First-principles data

Compound; Space group; System; Theory; Remark; Result
substitutional gallium (Ga_Al) near the interface in an amorphous Al2O3-on-In3GaZn2O8 stack, both layers amorphous; -; 4.4 Å into the amorphous Al2O3 from interface 2, at a site bonded to 5 O, Fermi level at the VBM of amorphous In3GaZn2O8, against α-Ga and fcc Al; r2SCAN; "one site in one model; not checked against measurements"; formation energy (charge 0) 3.04 eV
titanium nitride; Fm-3m; Hf dissolved, rich limits set by the pure elements or spontaneous vacancies, ignoring other compounds; optB86b-vdW on r2SCAN geometries; the same calculation in r2SCAN missed its lab check; "equilibrium activation energy of diffusion by Ti vacancies, from its most stable site (Ti-rich) 7.02 eV; equilibrium activation energy of diffusion by Ti vacancies, from its most stable site (N-rich) 4.50 eV"
HfF4(100) with one added HfF4 unit; -; reaction Hf(OCH3)3* + F* + CH3OH(g) → Hf(OCH3)4* + HF(g) at the added Hf atom (originally bonded to 6 F), 1.52 nm² cell; RPBE//r2SCAN+rVV10; not checked against measurements; reaction energy of the ligand's uptake 1.26 eV
elementary step Co(CO)3* + * → Co(CO)2* + CO* on Si-terminated CoSi2(111); -; -; optB88-vdW//rev-vdW-DF2; "the same calculation in rev-vdW-DF2 missed its lab check; the barrier may be far too high, as the top wasn't joined to the reactant; no saddle, as the path falls straight to the products"; energy of the proposed path's top above the adsorbed reactant 0.61 eV
clean, OH-free siloxane surface of α-quartz SiO2(0001); -; reaction H2 → H* + H* (dissociative adsorption), 1.44 nm² cell; HSE06-D3(BJ)//r2SCAN+rVV10 with a CCSD(T) cluster correction; "not checked against measurements; another bond may react more easily; may be largely strain"; reaction energy (from the separated reactants to the product) 2.54 eV
the reaction Ta(CH3)2(NH2)Cl2* → Ta(CH3)2Cl2* + NH2* on N-terminated ε-TaN(10-11); -; -; harmonic transition-state theory on RPBE//rev-vdW-DF2; -; log10 of the backward rate constant in s⁻¹ (300 °C, per site at unit coverages) 4.5
self-trapped holes (a peroxide at charge +2) in amorphous Ga-Zn oxide (Ga:Zn = 1:5); -; on atoms within a few Å of an O site at the top of the valence band, originally bonded to Zn at 1.90 Å, Zn at 1.98 Å, Zn at 1.98 Å, Zn at 2.01 Å; HSE06 (relaxed in HSE06); "a learned potential made the glass; not checked against measurements, and a related check on crystals missed; one site in one model"; "transition level below conduction band (+2/0) 1.72 eV; transition level above valence band (+2/0) 0.84 eV"
cubic diamond (carbon); -; Tc at a substitutional site (Tc_C), charge +1, spin 1, about Td symmetry, nucleus: C with 4 C at 1.52 to 1.55 Å, 3.93 Å from the atom with the most spin, mean of 12 alike; r2SCAN on HSE06 geometries; -; net spin on the atom (in its Voronoi cell) 0.004 electrons
ZnO in the P63mc structure containing 5.9×10²⁰ tantalum impurities per cubic centimeter on 1.39% of the zinc lattice positions; -; periodic array of neutral dopants, at the undoped r2SCAN lattice, site symmetry 3m, no spin-orbit coupling; TASK on r2SCAN geometries; "the same calculation in HSE06 missed its lab check; another form is close in energy, and other methods may prefer it"; "calculated change in the band gap (undoped host with as many electrons in jellium) -0.029 eV; rise of the absorption edge (undoped host with as many electrons in jellium) 0.857 eV; optical effective mass (undoped host with as many electrons in jellium) 0.397 m_e; unscreened plasma energy (undoped host with as many electrons in jellium) 1.43 eV"
an O vacancy near the interface of amorphous La2O3 on amorphous SiO2; -; 0.3 Å into the amorphous SiO2 from interface 1, total charge 0, reaction: the O vacancy + H2 → 2 H on its cations; HISS; "one path at one site in one model; may include a change elsewhere in the stack; not checked against measurements"; "energy of the initial state relative to the neutral site alone and H2 in the gas 0.48 eV; energy of the transition state relative to the neutral site alone and H2 in the gas 0.56 eV; energy of the final state relative to the neutral site alone and H2 in the gas -0.64 eV"
c-boron arsenide; -; Ti at the B position (Ti_B), charge -1, 2 unpaired electrons, Ti relaxed off the site, like an interstitial beside a vacancy, no free-carrier scattering, 1e20 defects/cm³; HSE06 (partly with r2SCAN force constants) + T-matrix and Boltzmann transport; "the same calculation in r2SCAN missed its lab check on dopants that give free carriers; leaves out scattering by the defect's spin or reorientation; from a small supercell, whose images affect the defect strongly"; "mean phonon-defect scattering rate from the force-constant change alone (1.5 THz) 0.92 ns⁻¹; mean phonon-defect scattering rate from the force-constant change alone (2 THz) 3.9 ns⁻¹; mean phonon-defect scattering rate from the force-constant change alone (3 THz) 97 ns⁻¹; mean phonon-defect scattering rate from the force-constant change alone (4 THz) 120 ns⁻¹; mean phonon-defect scattering rate from the force-constant change alone (6 THz) 150 ns⁻¹; mean phonon-defect scattering rate from the force-constant change alone (8 THz) 130 ns⁻¹"
periclase (magnesium oxide); -; Sc–B defect pair (Sc_Mg–B_Mg), in its lowest form at each charge; HSE06; not checked against measurements; "change in formation energy at a hydrostatic volume change of -1.5% (charge 0) 169 meV; change in formation energy at a hydrostatic volume change of +1.5% (charge 0) -173 meV; change in formation energy at -2% biaxial strain in the (001) plane in the most favourable orientation (charge 0) 112 meV; change in formation energy at +2% biaxial strain in the (001) plane in the most favourable orientation (charge 0) -417 meV; change in formation energy at -1% strain under uniaxial stress along [110] in the most favourable orientation (charge 0) -24 meV; change in formation energy at +1% strain under uniaxial stress along [110] in the most favourable orientation (charge 0) -170 meV"
wurtzite zinc oxide; P6_3mc; P at the O position (P_O), with the pure elements as reservoirs; r2SCAN with HSE06 band edges; "an unsure finite-size correction; not checked against measurements"; "formation energy with Fermi level in mid gap 4.51 eV; most stable charge with Fermi level in mid gap 3 e"
elementary step N2H4* + Br* → NH2NH* + HBr* on β-Mo2N(001) with mixed Mo/N termination; -; -; optB88-vdW//rev-vdW-DF2; not checked against measurements; reaction energy (each species adsorbed separately) 1.53 eV
cubic yttrium oxide; -; vacancy–Al defect pair (V_O–Al_Y), charge +1, spin 1/2, on the Y site with 6 O at a mean 2.28 Å, about C1 symmetry, nucleus: Y with 5 O at 2.20 to 2.39 Å, 4.04 Å from the atom with the most spin; PBEsol on HSE06 geometries; -; net spin on the atom (in its Voronoi cell) 0.184 electrons
bare rutile TiO2(110); -; recoil ejection of Ti from the surface, kick along the outward normal to the Ti atom, which has 5 Ti-O bonds to the surface and lies 1.44 Å below the highest atom, 1.15 nm² cell at 0 K; r2SCAN molecular dynamics; "not checked against measurements; the free atom's calculated spin isn't the real one's"; "threshold recoil energy 26.6 eV; ratio of the threshold recoil energy to the frozen-atom removal energy 1.27"
amorphous In-Zn oxide (In:Zn = 2:1); -; "In atom (neighbours O at 2.03, 2.07, 2.15, 2.21 and 2.33 Å; nearest metal In at 3.10 Å; 2.47 Å from the defect) at an O vacancy (charge +2; the missing O was bonded to 3 In; nearest metals In at 1.9 Å, In at 2.2 Å, In at 2.5 Å, In at 3.0 Å and In at 3.2 Å)"; HSE06 on r2SCAN geometries; "such values missed their lab check, which had only other elements; a learned potential made the glass"; "quadrupole coupling C_Q of ¹¹⁵In -276 MHz; field-gradient asymmetry η 0.33"
gaseous SnF4(NMe3); -; name: tetrafluoro(trimethylamine)tin; G0W0@ωB97X-D3(BJ)//ωB97X-D3(BJ); not checked against measurements; "binding energy of occupied level 2 (counted from the highest, with levels of like energy grouped) 13.7 eV; binding energy of occupied level 3 (counted from the highest, with levels of like energy grouped) 14.1 eV; binding energy of occupied level 4 (counted from the highest, with levels of like energy grouped) 14.3 eV; binding energy of occupied level 5 (counted from the highest, with levels of like energy grouped) 14.3 eV; binding energy of occupied level 6 (counted from the highest, with levels of like energy grouped) 14.5 eV; binding energy of occupied level 7 (counted from the highest, with levels of like energy grouped) 14.7 eV"
CH3CH2OH* → CH2CH2OH* + H* on Mo(110) precovered with 8.9 Cl/nm²; -; 1.12 nm² cell; RPBE//rev-vdW-DF2; "not checked against measurements; the layer rearranges into a higher form than its reference, and a lower one may exist"; reaction energy (each species adsorbed separately) 2.28 eV
polar orthorhombic (Pca21) ZrO2 with Ti on 12.5% of the cation sites; -; (001) film at +2% biaxial strain, one quasi-random Zr28Ti4O64 cell, lowest unconstrained path found for polarization reversal in 32 formula units; LDA; "not checked against measurements; the path passes a structure below both polar states; its saddle is one of uniform reversal"; switching barrier 1.6 meV per formula unit
aqueous oxidation of the Si-Si bond of SiH2(NH2)-SiH3 (a cluster model of silicon-rich nitride) by HO2⁻; -; 3 further explicit waters, etchant at 1 mol/L, multistep oxidation; r2SCAN-D4/SMD//B3LYP-D4; this method missed its lab check; Gibbs energy of the product complex relative to the separated reactants (25 °C) -525.2 kJ/mol
chlorinated monoclinic HfO2(-111) with 2.3 terminal and 6.9 bridging Cl per nm²; -; recoil ejection of HfCl from the surface, kick along the outward normal to the group HfCl as a whole with ligands that it shared with its neighbours, which has 4 Hf-O, 2 Hf-Cl and 2 Cl-Hf bonds to the surface and whose Hf lies 2.16 Å below the highest atom, 1.31 nm² cell at 0 K; r2SCAN molecular dynamics; "not checked against measurements; may be off, as the trajectory didn't conserve energy well; it passes close to another atom; the threshold for a recoil of one of its atoms alone could be quite different"; threshold recoil energy (at which the Hf leaves as HfCl2O) 21.7 eV
breaking of the Si-Si bond in SiH2(NH2)-SiH3 by HF in water (silicon-rich nitride modelled as a cluster); -; 3 further explicit waters, etchant at 1 mol/L, an alternative to the lowest path found, associative path; ωB97M-V/SMD//B3LYP-D4; "this method missed its lab check; rough, as a constrained structure stands in for a saddle"; Gibbs energy barrier at 25 °C (largest rise from the reactants or any minimum reached first) 106.7 kJ/mol
amorphous InGaZnO_x (In/Ga/Zn molar ratio 2/1/3); -; O atom (bonded to 1 In, 1 Ga and 1 Zn at 1.81 to 2.09 Å), defect-free, quenched sample 6; HSE06 on r2SCAN geometries; "such values missed their lab check; a learned potential made the glass"; quadrupole coupling C_Q of ¹⁷O 4.34 MHz
gas-phase oxidative addition Ir(hfac)(CO) + CH3OH → IrH(CH3O)(hfac)(CO), hfac = 1,1,1,5,5,5-hexafluoropentane-2,4-dionate; -; hfac: hexafluoroacetylacetonate; ωB97M-V//ωB97X-D3(BJ); this method missed its lab check on transition metals' reaction enthalpies; "reaction enthalpy at 298 K -124.2 kJ/mol; Gibbs energy of reaction at 100 °C and 1 bar -60.8 kJ/mol; Gibbs energy of reaction at 200 °C and 1 bar -43.3 kJ/mol; Gibbs energy of reaction at 300 °C and 1 bar -26.1 kJ/mol; Gibbs energy of reaction at 400 °C and 1 bar -8.9 kJ/mol"
reaction AlH3(N(CH3)3)* → AlH2(N(CH3)3)* + H* on Al-terminated Al3Ti(110) precovered with 17.9 Ti per nm²; -; 1.4 nm² cell; harmonic transition-state theory on optB88-vdW//rev-vdW-DF2; "the same calculation in rev-vdW-DF2 missed its lab check on clean surfaces' barriers; the surface itself rearranges; the program warned about an electronic state; may be too fast, as any rise to the separated fragments isn't counted"; log10 of the reaction probability per collision from the gas (300 °C) 0.0
hexagonal lanthanum oxide; P-3m1; H–vacancy defect pair (H_i–V_O), charge +1, on the O site with 6 La at 2.73 Å, atom: O with 4 La at 2.31 to 2.45 Å, 5.1 Å from the defect; HSE06 ΔSCF on r2SCAN geometries; "such values missed their lab check; the H fills the vacancy"; "core-level O 1s binding-energy shift (relative to the same site in the perfect crystal) 0.21 eV; core-level O 1s binding-energy shift (relative to the mean over O's sites in the perfect crystal) 0.34 eV"
hydroxylated m-ZrO2(-111) slab with 4.5 bridge-bonded OH per nm² of surface; -; "O atom (bonded to H and O; donating an H bond to O) of intact adsorbed H2O2, coverage 0.75 per nm²"; r2SCAN on r2SCAN+rVV10 geometries; "at best metastable, as a reacted form is lower; a bond of the surface opens"; Bader charge of O (ground state) -0.64 e
reaction HCOOH* → HCO* + OH* on Rh(111) precovered with 1.3 hfac per nm²; -; 1.57 nm² cell, hfac: hexafluoroacetylacetonate; rev-vdW-DF2; "this method missed its lab check on clean surfaces' barriers; the barrier may be too high, as the path starts above the reactants' lowest state; any barrier to entering the layer is left out"; energy of the transition state relative to the gas-phase reactant -0.31 eV
free-standing (001) slab of polar orthorhombic (Pca21) Hf0.5Zr0.5O2 with 6 cation layers; -; polar axis c, Hf and Zr in alternate planes, 1×2 cell, with 2 × (OH⁻ added on the positive face and H⁺ added on the negative face), doped with 1 Mg for Hf and 1 O vacancy per 53 Å² cell, dopants in the outermost cation layer at the polarization's positive face; LDA on r2SCAN+rVV10 geometries; "not checked against measurements; sensitive to the arrangement of H"; change on doping in the vacuum-level step (polarization's positive face minus polarization's negative face) 0.28 eV
second transition state in the aqueous oxidation of the Si-Ge bond of Si(GeH3)2(OH)-GeH3 (a cluster model of SiGe) by peracetic acid with HF; -; "3 further explicit waters, etchant at 1 mol/L, its parts already together, multistep oxidation; at this point: Ge-O forms, Si-Ge breaks, O-O breaks and 2 H transfers"; B3LYP-D4/C-PCM; -; "Si-Ge distance (bond to the leaving group) 2.482 Å; magnitude of the imaginary frequency 373 cm-1"
Zn_5 cluster on 1L-MoS2; -; unreacted with the surface; r2SCAN+rVV10; "this method missed its lab check; a larger cell may hold a lower, longer shape"; energy of the heaped or upright form less the flat-lying form 0.12 eV